First-principles data

According to our DFT code (r2SCAN), the (001) surface of Ge-containing Si at +3.5% strain and a relative Cl chemical potential of −0.005 eV has a surface energy of 0.385 J/m², a mean surface stress of 0.253 N/m, a distance to a phase boundary of 1 eV and a segregation energy of -0.0493 eV.
At the DFT code (LDA) level, the (001) surface of Ge-containing Si at −2.3% strain and a relative Sb chemical potential of −0.25 eV shows a surface energy of 0.735 J/m², a clearing potential of -0.853 eV, a distance to a phase boundary of 0.60 eV and a segregation energy of -0.0518 eV.
At the VASP (PBE) level, Sn in Ge(001) at +3% strain under Cl at Δμ = −0.02 eV shows a surface energy of 0.179 J/m², a mean surface stress of -0.365 N/m, a distance to a phase boundary of 0.65 eV and a segregation energy of -0.158 eV.